formula  case  functional  remark  activation barrier (from an intermediate) [eV]  transition-state energy (relative to the separated reactants) [eV]  reverse barrier (from an intermediate) [eV]  overall barrier (largest rise from any state to a later one, desorption included) [eV]
α-cristobalite SiO2(101) terminated by 4.9 non-geminal single silanol groups per nm²  reaction O-Fe(C5H5)* + H2O → O-Fe(OH)* + CpH (co-reactant's ligand exchange; following O-H* + FeCp2 → O-Fe(C5H5)* + CpH; the grafted Fe is bonded to one O and one OH of the surface), surface cell area 1.63 nm²  rev-vdW-DF2//r2SCAN+rVV10  r2SCAN+rVV10 missed its lab check on barriers  0.73  -0.13  0.98  1.59